[DFT-PBE] TiCrH (Amm2): volume = 10 Å3/atom
[Stillinger-Weber (force field)] Cd2Zn2SSe3 (Pm): volume = 24 Å3/atom
[DFT-PBEsol] LaLu3Zr4O14 (R-3m): volume = 13 Å3/atom
[DFT-PBEsol] In2GaSb2Bi (Imm2): volume = 33 Å3/atom